Relaxed structures from a DFT study of Pt at the Σ3 (112)[1-10] symmetric tilt grain boundary in fcc Rh

They can include metastable forms and reference structures, such as a clean host or a free molecule. Learned potentials proposed many of the starting structures, and made any amorphous part.

A slab (PtRh127), relaxed in r2SCAN with the first 24 atoms held:
128
Lattice="5.3749 6.5829 0 -5.3749 6.5829 0 0 0 36.99" pbc="T T F"
Rh -4.706 7.118 16.522
Rh -2.018 7.118 16.522
Rh 0.669 7.118 16.522
Rh 3.356 7.118 16.522
Rh -0.675 2.756 17.149
Rh 2.013 2.756 17.149
Rh -0.675 9.339 17.149
Rh 2.013 9.339 17.149
Rh -2.019 4.884 17.958
Rh 0.669 4.884 17.958
Rh 3.357 4.884 17.958
Rh 0.669 11.467 17.958
Rh 0.669 1.593 19.028
Rh -2.018 8.175 19.028
Rh 0.669 8.175 19.028
Rh 3.356 8.175 19.028
Rh -3.362 6.047 19.837
Rh -0.675 6.047 19.837
Rh 2.013 6.048 19.837
Rh 4.7 6.047 19.837
Rh -2.019 3.826 20.464
Rh 0.669 3.826 20.464
Rh -2.018 10.409 20.464
Rh 0.669 10.409 20.464
Rh -3.363 5.002 6.494
Rh -0.676 5.002 6.494
Rh 2.012 5.002 6.494
Rh -0.676 11.585 6.494
Rh -4.708 7.144 7.213
Rh -2.021 7.144 7.213
Rh 0.667 7.144 7.213
Rh 3.354 7.144 7.213
Rh -0.676 2.735 7.858
Rh 2.011 2.735 7.858
Rh -0.676 9.318 7.858
Rh 2.011 9.318 7.858
Rh -2.019 4.939 8.712
Rh 0.668 4.939 8.712
Rh 3.355 4.939 8.712
Rh 0.668 11.522 8.712
Rh -3.364 7.162 9.508
Rh -0.676 7.162 9.508
Rh 2.011 7.162 9.508
Rh 4.699 7.162 9.508
Rh -2.019 2.76 10.219
Rh 0.669 2.76 10.218
Rh -2.019 9.343 10.218
Rh 0.669 9.343 10.218
Rh -3.362 4.942 11.01
Rh -0.675 4.942 11.01
Rh 2.013 4.941 11.01
Rh -0.675 11.524 11.01
Rh -4.706 7.134 11.807
Rh -2.019 7.134 11.807
Rh 0.669 7.134 11.807
Rh 3.356 7.134 11.807
Rh -0.675 2.757 12.542
Rh 2.013 2.757 12.542
Rh -0.675 9.34 12.542
Rh 2.013 9.34 12.542
Rh -2.019 4.953 13.347
Rh 0.669 4.953 13.347
Rh 3.356 4.953 13.347
Rh 0.669 11.535 13.347
Rh -3.362 7.14 14.148
Rh -0.675 7.14 14.148
Rh 2.012 7.14 14.148
Rh 4.7 7.14 14.148
Rh -2.019 2.742 14.848
Rh 0.669 2.742 14.848
Rh -2.019 9.325 14.848
Rh 0.669 9.325 14.848
Rh -3.362 4.951 15.678
Rh -0.675 4.951 15.678
Rh 2.013 4.951 15.678
Rh -0.675 11.534 15.678
Rh -0.675 1.659 21.308
Rh -3.362 8.242 21.308
Rh -0.675 8.24 21.308
Rh 2.013 8.242 21.308
Rh -4.706 6.032 22.137
Rh -2.02 6.032 22.141
Rh 0.67 6.032 22.141
Rh 3.357 6.032 22.137
Rh -0.675 3.847 22.838
Rh 2.012 3.847 22.837
Rh -0.675 10.431 22.838
Rh 2.013 10.43 22.837
Rh 0.669 1.66 23.638
Rh -2.019 8.244 23.639
Rh 0.668 8.244 23.639
Rh 3.356 8.243 23.638
Rh -3.362 6.048 24.443
Rh -0.675 6.05 24.446
Rh 2.012 6.048 24.443
Rh 4.7 6.048 24.443
Rh -2.018 3.841 25.178
Rh 0.668 3.841 25.178
Rh -2.019 10.425 25.178
Rh 0.669 10.425 25.178
Rh -0.675 1.648 25.976
Rh -3.362 8.232 25.976
Rh -0.675 8.236 25.979
Rh 2.012 8.232 25.976
Rh -4.701 6.049 26.757
Rh 3.351 6.049 26.757
Rh -2.019 6.051 26.767
Rh 0.668 6.051 26.767
Rh -0.676 3.869 27.477
Rh 2.011 3.868 27.479
Rh -0.676 10.45 27.478
Rh 2.012 10.451 27.479
Rh 0.67 1.653 28.274
Rh -2.02 8.229 28.276
Rh 0.668 8.228 28.276
Rh 3.354 8.235 28.274
Rh -3.35 6.025 29.128
Rh -0.676 6.024 29.126
Rh 1.998 6.024 29.129
Pt 4.699 6.029 29.207
Rh -2.02 3.858 29.776
Rh 0.665 3.858 29.776
Rh -2.034 10.414 29.787
Rh 0.68 10.414 29.787
Rh -0.676 1.746 30.508
Rh -3.366 8.296 30.495
Rh -0.676 8.28 30.494
Rh 2.015 8.296 30.495

A slab (PtRh127), relaxed in r2SCAN with the first 24 atoms held:
128
Lattice="5.3749 6.5829 0 -5.3749 6.5829 0 0 0 36.99" pbc="T T F"
Rh -4.706 7.118 16.522
Rh -2.018 7.118 16.522
Rh 0.669 7.118 16.522
Rh 3.356 7.118 16.522
Rh -0.675 2.756 17.149
Rh 2.013 2.756 17.149
Rh -0.675 9.339 17.149
Rh 2.013 9.339 17.149
Rh -2.019 4.884 17.958
Rh 0.669 4.884 17.958
Rh 3.357 4.884 17.958
Rh 0.669 11.467 17.958
Rh 0.669 1.593 19.028
Rh -2.018 8.175 19.028
Rh 0.669 8.175 19.028
Rh 3.356 8.175 19.028
Rh -3.362 6.047 19.837
Rh -0.675 6.047 19.837
Rh 2.013 6.048 19.837
Rh 4.7 6.047 19.837
Rh -2.019 3.826 20.464
Rh 0.669 3.826 20.464
Rh -2.018 10.409 20.464
Rh 0.669 10.409 20.464
Rh -3.363 5.002 6.496
Rh -0.676 5.002 6.496
Rh 2.012 5.002 6.496
Rh -0.676 11.585 6.496
Rh -4.708 7.144 7.214
Rh -2.021 7.144 7.214
Rh 0.667 7.144 7.214
Rh 3.354 7.144 7.214
Rh -0.676 2.735 7.859
Rh 2.011 2.735 7.859
Rh -0.676 9.318 7.859
Rh 2.011 9.318 7.859
Rh -2.019 4.939 8.713
Rh 0.668 4.939 8.713
Rh 3.355 4.939 8.713
Rh 0.668 11.522 8.713
Rh -3.364 7.162 9.508
Rh -0.676 7.162 9.508
Rh 2.011 7.162 9.508
Rh 4.699 7.162 9.508
Rh -2.019 2.76 10.219
Rh 0.668 2.76 10.219
Rh -2.019 9.343 10.219
Rh 0.668 9.343 10.219
Rh -3.362 4.941 11.011
Rh -0.675 4.941 11.011
Rh 2.013 4.941 11.011
Rh -0.675 11.524 11.011
Rh -4.706 7.134 11.807
Rh -2.019 7.134 11.807
Rh 0.669 7.134 11.807
Rh 3.356 7.134 11.807
Rh -0.675 2.757 12.542
Rh 2.013 2.757 12.542
Rh -0.675 9.339 12.542
Rh 2.013 9.339 12.542
Rh -2.019 4.952 13.348
Rh 0.669 4.952 13.347
Rh 3.356 4.952 13.347
Rh 0.669 11.535 13.347
Rh -3.362 7.139 14.148
Rh -0.675 7.139 14.148
Rh 2.012 7.14 14.148
Rh 4.7 7.14 14.148
Rh -2.019 2.742 14.848
Rh 0.669 2.742 14.848
Rh -2.019 9.324 14.848
Rh 0.669 9.324 14.848
Rh -3.362 4.951 15.678
Rh -0.675 4.951 15.678
Rh 2.013 4.951 15.678
Rh -0.675 11.534 15.678
Rh -0.675 1.66 21.308
Rh -3.362 8.241 21.308
Rh -0.675 8.241 21.308
Rh 2.013 8.243 21.308
Rh -4.706 6.032 22.137
Rh -2.018 6.03 22.136
Rh 0.669 6.032 22.137
Rh 3.356 6.031 22.137
Rh -0.673 3.847 22.843
Rh 2.013 3.846 22.837
Rh -0.675 10.429 22.837
Rh 2.011 10.43 22.843
Rh 0.668 1.659 23.637
Rh -2.019 8.242 23.639
Rh 0.669 8.242 23.637
Rh 3.356 8.242 23.637
Rh -3.362 6.047 24.442
Rh -0.675 6.047 24.442
Rh 2.012 6.047 24.443
Rh 4.7 6.047 24.443
Rh -2.019 3.843 25.182
Rh 0.669 3.842 25.181
Rh -2.019 10.424 25.178
Rh 0.668 10.425 25.181
Rh -0.676 1.648 25.974
Rh -3.363 8.23 25.973
Rh -0.675 8.23 25.973
Rh 2.014 8.231 25.974
Rh -2.019 6.048 26.767
Rh 0.667 6.05 26.767
Rh 3.356 6.049 26.765
Rh -4.705 6.05 26.766
Rh -0.675 3.867 27.48
Rh 2.007 3.866 27.47
Rh -0.673 10.45 27.47
Rh 2.01 10.45 27.48
Rh 0.668 1.643 28.273
Rh -2.02 8.217 28.266
Rh 0.668 8.226 28.273
Rh 3.355 8.23 28.271
Rh -3.361 6.025 29.131
Rh -0.678 6.025 29.131
Rh 2.002 6.034 29.123
Rh 4.708 6.035 29.122
Rh -2.021 3.853 29.773
Rh 0.655 3.85 29.776
Rh 0.678 10.433 29.776
Pt -2.021 10.453 29.851
Rh -0.68 1.71 30.492
Rh -3.375 8.271 30.495
Rh -0.664 8.272 30.495
Rh 2.016 8.293 30.492
